At the r2SCAN+D3(BJ) level, a Cu atom occupying a Si lattice site in cubic perovskite O3SiSr (on 1 of 8 sublattice sites) (remark: doubtful: the moment doesn't fit the electron count, so bands are partly filled on this k-mesh) shows a total spin moment m_s of the cell of 2.333 Bohr magnetons and a highest spin magnetic moment among all atomic sites of 1.077 Bohr magnetons.